First-principles data

crystal	case	functional	remark	result
nitrogen substituting for oxygen in amorphous InGaZnO4 generated with a cooling rate of 270 K/ps	O site, original bond lengths Ga–O 1.87 Å, Zn–O 2.03 and 2.05 Å, In–O 2.26 Å	r2SCAN	a learned potential made the glass; not checked against measurements, and a related check on crystals missed; one site in one model	ΔE for filling V_O with ½N2 (q = 0 → -1, EF = E_CBM, negative if favorable) -0.51 eV; ΔE for filling V_O with ½N2 (q = +2 → -1, EF = E_CBM, negative if favorable) 0.52 eV
Cl on O's site in amorphous In-Ga-Zn oxide (In:Ga:Zn = 1:1:2)	at an O site originally bonded to Zn at 1.94 Å, Zn at 2.00 Å, In at 2.12 Å, Ga at 2.14 Å	HSE06 (relaxed in HSE06)	a learned potential made the glass; not checked against measurements; one site in one model	ΔE for filling V_O with ½Cl2 (q = 0 → +1, EF = E_CBM, negative if favorable) -1.30 eV; ΔE for filling V_O with ½Cl2 (q = +2 → +1, EF = E_CBM, negative if favorable) -2.50 eV